Calculated properties

compound; space group; system; method; remark; result
o-HfO2 (Pca21) with 12.5 cation % Al filled layer by layer into adjacent cation planes stacked along [001] and compensating vacancies at 3.12% of the O positions; -; crossing pathway (O through the cation planes, via Pbcm), uniform ferroelectric switching in a Hf28Al4O62 supercell at zero stress; r2SCAN; not checked against measurements; "switching barrier 131.4 meV per formula unit; energy of the reversed state relative to the start, with the dopants left in place 0.0 meV per formula unit; spontaneous polarization (half the charge switched along c) 76.1 μC/cm²"
gas-phase reaction Sc(Me-amd)3 + H2O → Sc(OH)(Me-amd)2 + HMe-amd; -; Me-amd: N,N'-dimethylacetamidinato; r2SCAN-D4//PBE0-D3(BJ); not checked against measurements; reaction enthalpy at 298 K 12.4 kJ/mol
gaseous CHCCHCO; -; p = 10 Pa, p(N2) = 100 Pa; unimolecular rate theory on ωB97M-V//PBE0-D3(BJ); "this method missed its lab check on main-group rates; faster routes may be missing; the fastest channel needs a change of spin, so may be far slower"; "log10 of an upper bound on the total one-step unimolecular decomposition rate in s⁻¹ (100 °C) -14.4; log10 of an upper bound on the total one-step unimolecular decomposition rate in s⁻¹ (200 °C) -8.4; log10 of an upper bound on the total one-step unimolecular decomposition rate in s⁻¹ (300 °C) -4.6; log10 of an upper bound on the total one-step unimolecular decomposition rate in s⁻¹ (400 °C) -2.0; temperature at which an upper bound on the total one-step unimolecular decomposition rate reaches 0.01 s⁻¹ 400 °C"
Sn in place of one Ir atom 3.8 Å below the Ir(100) surface; -; -; BEEF-vdW on rescaled rev-vdW-DF2 geometries; "the same calculation in rev-vdW-DF2 missed its lab check on pure metals; the real surface reconstructs, unlike this one"; substitution energy (Sn taken from solid α-Sn, Ir returned to solid Ir) 0.61 eV
5-layer stack of GaS in AbbA BccB AbbA BccB AbbA stacking; -; stacking listed bottom to top, anions in uppercase; LDA; not checked against measurements; "lattice constant (fixed at the lone layer's) 3.532 Å; electrostatic potential step (vacuum above minus below) 0.0 mV; out-of-plane 2D polarization (positive upward) 0.000 pC/m"
elementary step Si2Cl6* → SiCl2SiCl3* + Cl* on the Ni-terminated (100) surface of δ-Ni2Si (axes b < a < c); -; -; RPBE//rev-vdW-DF2; "not checked against measurements; a pose with a barely broken bond is lower"; reaction energy (each species adsorbed separately) -1.23 eV
atomic Cl adsorbed on Ni/Si-terminated NiSi(010) (axes b < a < c); -; -; rev-vdW-DF2; -; shortest bond from adsorbate Cl to surface Si 2.12 Å
reaction HfF4(AsH3)(g) + e⁻ → HfF3(AsH3)⁺(g) + F(g) + 2e⁻; -; -; B2GP-PLYP-D3(BJ)//ωB97X-D3(BJ); not checked against measurements; thermochemical threshold energy at 0 K 13.05 eV
amorphous InGaZnO4 (cooled at 3 K/ps); -; "12 O atoms (those within 4 Å of the defect) at interstitial H (charge -1; as H on metal; nearest metals In at 1.9 Å, In at 2.0 Å, Ga at 2.7 Å, Ga at 2.8 Å and Zn at 3.0 Å)"; r2SCAN; "not checked against measurements; a learned potential made the glass; usually not the lowest form at this charge; without the cell's charged background, about 0.2 eV higher per unit of positive charge"; mean initial-state O 1s binding-energy shift (relative to the same atoms without the defect) -0.15 eV
Σ3 [1-10] tilt ATGB in fcc Cu with (55-4) and (-1-18) terminating planes; -; -; RPBE; the same calculation in r2SCAN missed its lab check; grain boundary energy 0.552 J/m²
amorphous In-Zn-O with In:Zn = 5:1; -; "In atom (bonded to 5 O; 3.77 Å from the defect) at an O vacancy (charge +2; the missing O was bonded to 4 In and 1 Zn; nearest metals Zn at 2.2 Å, In at 2.5 Å, In at 2.6 Å, In at 2.7 Å and In at 2.8 Å)"; r2SCAN; "such values missed their lab check, which had only other elements; a learned potential made the glass"; "quadrupole coupling C_Q of ¹¹⁵In -307 MHz; field-gradient asymmetry η 0.84"
beta-Si3N4 (0001) (clean surface); -; Hf atom (bonded to 9 N of the surface) of the adsorbed product of the step HfCl3* → HfCl2* + Cl* (earlier: HfCl4 dissociates at its bond to Cl), surface coverage 0.67 nm⁻²; r2SCAN ΔSCF on r2SCAN+rVV10 geometries; "its lab check passed, but had no case like this; the surface is metastable, as it has a lower form; its calibration, in a metal, may not carry over; the product may have lower forms; less sure, as electrons probably drifted into a level that the hole pulls down; less sure for a transition metal in a compound"; core-level Hf 4f7/2 binding energy (from the vacuum level of the adsorbate-free surface, calibrated to one measured line) 22.18 eV
tetragonal MoSi2; I4/mmm; suspended 1.65 nm diameter [100]-oriented nanowire, 51 atoms per unit cell, composition Mo17Si34; r2SCAN; magnetic here, unlike the bulk, perhaps spuriously; "mean change in bond length on relaxing from the ideal cut -0.9 %; largest distance between nuclei across the wire 15.8 Å"
gas-phase dissociative electron attachment e⁻ + GeMeEt → GeEt + CH3⁻; -; -; r2SCAN-D4//ωB97X-D3(BJ); not checked against measurements; thermochemical threshold energy at 0 K 2.66 eV
Si(001)-(2×1):H at an in-plane strain of −1.5%; -; "reaction Ge (second layer) + Si (top layer) → Ge (top layer) + Si (second layer) (direct exchange between the top two layers; the two bonded atoms swap places directly, with no adatom or vacancy to help), 2.29 nm² supercell"; HSE06-D3(BJ)//r2SCAN+rVV10; "not checked against measurements; a spin crossing wasn't calculated; a structure isn't fully relaxed"; "activation barrier 3.59 eV; reverse barrier 3.50 eV"
near-interface N_O plus H in an a-Al2O3/a-InGaZnO4 stack; -; 2.7 Å into the a-InGaZnO4 from interface 2; HISS; "one site in one model; shallow levels aren't counted; includes a wider rearrangement of the stack; its depth differs with its charge"; "stable charge with the Fermi level at the VBM of amorphous InGaZnO4 4 e; stable charge with the Fermi level at the CBM of amorphous InGaZnO4 0.00 e"
adsorbed CO on hydroxylated bixbyite-type Y2O3(111), 3.1 bridging OH/nm²; -; adsorbed without dissociation, 0.52/nm²; r2SCAN+rVV10; -; "net Bader charge on the adsorbate -0.08 e; vacuum level shift on adsorption 0.04 eV"
diamond-cubic Ge; Fd-3m; carbon–fluorine complex (C_Ge–F_i), expt. lattice, Q = -1; r2SCAN; "such values missed their lab check; one k-point can split like atoms by about 0.3 eV"; "initial-state Ge 2p binding-energy shift from the perfect crystal (one atom 4.3 Å from the defect's centre) -0.26 eV; initial-state Ge 2p binding-energy shift from the perfect crystal (mean over 2 atoms 4.9 Å from the defect's centre) -0.12 eV"
cubic AlSb; F-43m; nitrogen interstitial defect (N_i); DD-RSH-CAM; "a lower state may be missing; this method missed its lab check"; lowest stable charge -3 e
the reaction CH3C(CH2)CH3* → CH3C(CH)CH3* + H* on Ru(10-11); -; -; harmonic transition-state theory on r2SCAN+rVV10//rev-vdW-DF2; the same calculation in rev-vdW-DF2 missed its lab check on barriers; "log10 of the forward rate constant in s⁻¹ (200 °C) 11.0; log10 of the forward rate constant in s⁻¹ (300 °C) 11.4; log10 of the forward rate constant in s⁻¹ (400 °C) 11.7; log10 of the backward rate constant in s⁻¹ (300 °C, per site at unit coverages) 6.2; log10 of the reaction probability per collision from the gas (300 °C) 0.0"
gas-phase reaction Rh(thd)(cod) → Rh(cod) + thd; -; cod: 1,5-cyclooctadiene, thd: 2,2,6,6-tetramethyl-3,5-heptanedionato; ωB97M(2)//PBE0-D3(BJ); not checked against measurements; bond dissociation enthalpy at 298 K 459.5 kJ/mol
splitting of As(OH)2⁺ in vacuum into neutral As(OH) and the OH cation; -; -; ωB97M-V//ωB97X-D3(BJ); not checked against measurements; dissociation energy at 0 K 9.06 eV
Mo(110) (clean surface); -; "O atom (in Cl3MoO; bonded to Mo) of the adsorbed product of the step MoOCl4 → MoOCl3* + Cl*, surface coverage 0.89 nm⁻²"; r2SCAN+rVV10; the product may have lower forms; "bond length O-Mo 1.69 Å; height above the adsorbate-free surface's top heavy atom 3.4 Å"
pair of neutral Al and Os atoms in vacuum; -; most stable electronic state found, E = 0 for the dissociated atoms; scalar-relativistic Hartree-Fock; not checked against measurements; "interaction energy (0.25 Å apart) 9280.5 eV; interaction energy (0.3 Å apart) 5913.9 eV; interaction energy (0.35 Å apart) 3966.5 eV; interaction energy (0.4 Å apart) 2766.2 eV; interaction energy (0.45 Å apart) 1973.3 eV; interaction energy (0.5 Å apart) 1426.9 eV"